Simulation summary

[r2SCAN+rVV10] Cd3In4Al(101) surface (I4/mmm): E_surf = 0.6 J/m²
[r²SCAN] TbReCo (Cmcm) (remark: 4f moments left out; the magnetic order is undecided): magnetization M = 0.0 μB/atom